r2SCAN meta-GGA run on Y8RhCu2 [C2/m] finished: N(EF) = 0.69 per eV per atom
r2SCAN meta-GGA run on RhPd6Pt12 [R-3] finished: N(EF) = 1.38 per eV per atom
r2SCAN meta-GGA run on Hf6MnIn2 [P-62m] finished: N(EF) = 0.62 per eV per atom
r2SCAN meta-GGA run on Y5Se2S5 [C2/m] finished: N(EF) = 0.12 per eV per atom
r2SCAN meta-GGA run on V2Pd8Cu [Immm] finished: N(EF) = 0.52 per eV per atom
r2SCAN meta-GGA run on BaSrCu4 [Immm] finished: N(EF) = 0.38 per eV per atom
r²SCAN+rVV10 run on Cs3Np3SnS8 [R-3m] finished: N(EF) = 0.32 per eV per atom
r2SCAN meta-GGA run on Dy5Ni2In4 [Pbam] finished: N(EF) = 0.63 per eV per atom
r2SCAN meta-GGA run on WPd2 [Immm] finished: N(EF) = 0.55 per eV per atom
r2SCAN meta-GGA run on Mg2Sn [Pnma] finished: N(EF) = 0.21 per eV per atom
r2SCAN meta-GGA run on K3Tl2O4 [C2/c] finished: N(EF) = 0.19 per eV per atom
r2SCAN meta-GGA run on Zr2CrZn16 [R3m] finished: N(EF) = 0.24 per eV per atom